{"formula": "step from cyclo[CH(O)CH₂CH₂CHCHCH]* and O* (initial state) to cyclo[CH(O)CH₂CHCHCHCH]* and OH* (final state) on the Ru(101̄5) facet", "xc": "harmonic transition-state theory on r²SCAN+rVV10//rev-vdW-DF2", "remark": "the same calculation in rev-vdW-DF2 missed its lab check on barriers", "log10 of the forward rate constant in s⁻¹ (200 °C, per site at unit coverages)": -1.5, "log10 of the forward rate constant in s⁻¹ (300 °C, per site at unit coverages)": 1.1, "log10 of the forward rate constant in s⁻¹ (400 °C, per site at unit coverages)": 2.9, "log10 of the backward rate constant in s⁻¹ (300 °C, per site at unit coverages)": -0.8}
{"formula": "O transfer from adsorbed acac to the Mo(110) surface to form adsorbed CH₃CCHC(CH₃)O", "case": "acac: acetylacetonate", "xc": "harmonic transition-state theory on RPBE//rev-vdW-DF2", "log10 of the forward rate constant in s⁻¹ (200 °C)": 9.0, "log10 of the forward rate constant in s⁻¹ (300 °C)": 9.7, "log10 of the forward rate constant in s⁻¹ (400 °C)": 10.2, "log10 of the backward rate constant in s⁻¹ (300 °C, per site at unit coverages)": -5.4}